DFT results

With r2SCAN, we obtain for a Li-for-Pd substitution (LiPd) in Co₂PtPd (P4/mmm) (12.5% Li) a DOS within ~0.4 eV of EF of 0.854 states/eV per atom, a spin polarization near the Fermi level of -66.45 %, a net magnetic moment of the simulation cell (spin only) of 37.37 Bohr magnetons and a max. atomic spin moment ms of 2.123 Bohr magnetons.
With HSE06, we obtain for the (101̄1) ScPt₃Ga₃ surface (R3̄) (11.0 Å film) a DOS within ~0.2 eV of EF of 0.304 states/eV per atom.
Calculations on a neutral Ge vacancy (site 3 of 13) in SnGe13 (Cm) (42-atom cell) with PBEsol yield an average outward movement of the atoms coordinating the defect site of -0.445 Å and a displacement d_max of the most displaced host atom of 0.486 Å.
Calculations on a sheet of HgBr2 (P-3m1) (4 layers) with rev-vdW-DF2 yield an IP of 7.06 eV.
Calculations on the (110) surface of Ti8Ir2Ga (C2/m) (8.2 Å film) with HISS yield an electron work function of 3.47 eV.
With PBEsol, we obtain for a Lu-for-Hf substitution (LuHf) in cubic Hf₃N₄ (I4̄3d) (1 in 24) a substitution energy of 1.23 eV.
With TM, we obtain for a sheet of VTeSe4 (P-1) (2 layers) an electron work function of 4.99 eV.
Calculations on Rb₄I₃BrF₄ (Amm2) with SevenNet-l3i5 (machine-learned potential) yield an enthalpy of formation of -1.89 eV/atom.
With r2SCAN, we obtain for Sb substituting for Ti in B2 TiCo (Pm-3m) (1 in 16) a substitution energy of 0.37 eV.
Calculations on the (100) CaSnS₂ surface (P4/nmm) (8.1 Å film) with PBEsol yield a calculated lowest direct band-gap energy E_dir of 1.614 eV.
Calculations on the (100) YB₂C surface (Pbam) (6.7 Å film) with MS-B86bl yield an electron work function of 2.89 eV.
With r2SCAN+rVV10, we obtain for neutral Cu at an interstitial site (Cuᵢ) in Mn₂CrGeS₆ (R3) (30-atom cell) a DOS within ~0.4 eV of EF of 0.314 states/eV per atom, a spin polarization near the Fermi level of 51.56 %, a net magnetic moment of the simulation cell (spin only) of 31.96 Bohr magnetons and a max. atomic spin moment ms of 4.132 Bohr magnetons.
With PBEsol, we obtain for the (101̄0) Y₃IrAg₂ surface (P3̄m1) (4.3 Å film) an electron work function of 3.13 eV.
Calculations on RbSbS2 (P-1) with HSE06 yield a calculated bandgap of 2.77 eV.
With HSE06, we obtain for a Ga-for-Hg substitution (GaHg) (site 2 of 2) in Cd₄Hg₂Se₅Te (P3m1) (1 in 6) a calculated energy gap between occupied and unoccupied states of 0.000 eV.
With PET-MAD-S 1.6 (machine-learned potential), we obtain for a neutral missing Se atom (VSe) in NaZnSeH (R3̄m) (32-atom cell, from the pure elements) an energy of formation of 4.03 eV.
With r2SCAN, we obtain for the (112̄0) Ti₄C₂PSe surface (P6̄m2) (6.4 Å film) an electron work function of 4.31 eV.
With r2SCAN-L, we obtain for a Sr-for-Sc substitution (SrSc) (site 1 of 2) in cubic Sc₂O₃ (1 in 16) (remark: doubtful: it includes the strain energy of another functional's geometry) a substitution energy of 4.98 eV.
With r2SCAN+rVV10, we obtain for the (100) K₃NiO₂ surface (P4₂/mnm) (6.0 Å film) an IP of 1.85 eV.
Calculations on the (100) HfTaGe surface (I4/mmm) (7.7 Å film) with r2SCAN yield an electron work function of 4.26 eV.
With r2SCAN, we obtain for Ti₃Mo₂ (R3̄m) a DOS within ~0.2 eV of EF of 1.178 states/eV per atom.
Calculations on a neutral missing Co atom (VCo) (next to 6 Co, 3 Ni and 3 Pd) in Co₃PdNi₂ (P6̄m2) (54-atom cell, from the pure elements) with PBEsol yield an energy of formation of 1.56 eV.
With PBEsol, we obtain for SrFe2ZrO6 (Pmn21) (remark: not the ground state) a net spin moment of 0.61 μB per atom.
With r2SCAN+SOC, we obtain for the (101̄1) AlB2-type TaB₂ surface (P6/mmm) (8.3 Å film) a surface energy σ of 1.55 J m-2.